Calculated properties

DFT (r2SCAN) gives the (10-10) surface of Hf2Te3 (R-3) (7.9 Å film) a surface formation energy of 0.62 J/m^2. DFT-PBEsol gives the (10-10) surface of ReO3 (P6/mmm) (6.2 Å film) a surface formation energy of 0.97 J/m^2. r²SCAN+rVV10 predicts that the (010) surface plane of HfNiGe (Pnma, orthorhombic) (7.7 Å thick film) has a surface formation energy of 2.59 J/m^2. SevenNet-0+D3(BJ) (machine-learned potential) gives the (101) surface plane of BaGd$_{2}$PdO$_{5}$ (P4/mbm, tetragonal) (4.4 Å thick film) a surface formation energy of 1.27 J/m^2. hybrid DFT (HSE06) gives the (11$\bar{2}$0) surface plane of ordered Mg$_{0.25}$Cd$_{0.25}$Zn$_{0.5}$Te (P3m1, trigonal) (4.4 Å thick film) a surface formation energy of 0.20 J/m^2. DFT-PBEsol gives the (101) surface plane of Ni$_{2}$AuSn (I4/mmm, tetragonal) (13.2 Å thick film) a surface formation energy of 1.19 J/m^2. PET-OMat-S (machine-learned potential) gives the (100) surface plane of HfNb$_{6}$Mo$_{2}$ (C2/m, monoclinic) (9.8 Å thick film) a surface formation energy of 2.63 J/m^2. DFT (r2SCAN) gives the (110) surface plane of ZrTiNbN$_{3}$ (I4mm, tetragonal) (8.8 Å thick film) a surface formation energy of 1.35 J/m^2. DFT-PBEsol predicts that the (110) surface plane of TiVCrMn (P4mm, tetragonal) (4.1 Å thick film) has a surface formation energy of 2.87 J/m^2. DFT (r2SCAN) predicts that the (001) surface plane of Ir$_{2}$Si (Pnma, orthorhombic) (3.8 Å thick film) has a surface formation energy of 2.33 J/m^2. DFT (r2SCAN) predicts that the (110) surface plane of L21 MnRu$_{2}$Sn (8.7 Å thick film) (remark: not the ground state) has a surface formation energy of 1.92 J/m^2. DFT (r2SCAN) predicts that the (100) surface plane of LaPt$_{2}$ZnSi (P4/nmm, tetragonal) (4.2 Å thick film) has a surface formation energy of 1.14 J/m^2. PET-MAD-S 1.6 (machine-learned potential) gives the (010) surface plane of Ta$_{3}$MoAs$_{3}$P (Cm, monoclinic) (8.4 Å thick film) a surface formation energy of 2.45 J/m^2. DFT (r2SCAN) predicts that the (110) surface plane of NbRh$_{5}$In$_{4}$ (P4/mmm, tetragonal) (8.6 Å thick film) has a surface formation energy of 1.46 J/m^2. DFT-PBEsol predicts that the (100) surface plane of Pd$_{5}$Au$_{2}$Te (I4/mmm, tetragonal) (6.1 Å thick film) has a surface formation energy of 1.36 J/m^2. HISS+SOC gives the (001) surface plane of Nb$_{2}$O$_{3}$ (C2/c, monoclinic) (9.2 Å thick film) (remark: doubtful: it includes the strain energy of another functional's geometry) a surface formation energy of 1.88 J/m^2.